Calculated properties

## MoO2Cl2 adsorbed on the CH3-precovered Si-terminated Mo3Si(110) surface (7.4 CH3/nm²), A = 1.35 nm²
optB88-vdW//rev-vdW-DF2 results
remark: the same calculation in rev-vdW-DF2 missed its lab check on clean surfaces; the surface itself rearranges; the layer rearranges into a higher form than its reference, and a lower one may exist; it may split as it lands; the layer has a lower arrangement that the search missed
coverage-induced change in adsorption energy from the clean surface (positive if weaker): 1.68 eV

## TiCl4 adsorbed on Si-terminated C54-TiSi2(111) precovered with 8.8 CH3 per nm², 1.36 nm² cell
RPBE//rev-vdW-DF2 results
remark: the same calculation in rev-vdW-DF2 missed its lab check on clean surfaces; the surface itself rearranges; an adsorbed state may be short-lived; may include a further rebuilding of the surface; it binds differently on the clean surface
coverage-induced change in adsorption energy from the clean surface (positive if weaker): -0.62 eV